DFT results

HSE06 ΔSCF on r²SCAN geometries run on amorphous InGaZnO4 of low density (4.75 g/cm³), O atom (neighbours Ga at 1.78 Å (which has 4 O), Ga at 1.79 Å (3 O); 2.83 Å from the defect) at interstitial H (charge -1; as H on metal; nearest metals Ga at 1.6 Å, Ga at 3.3 Å, Zn at 3.5 Å, Zn at 3.5 Å and Ga at 3.6 Å) (remark: not checked against measurements; a learned potential made the glass; usually not the lowest form at this charge; includes a lasting rearrangement of the glass; without the cell's charged background, about 0.2 eV higher per unit of positive charge) finished: ΔE_B(O 1s) with respect to the pristine-film O average = -1.23 eV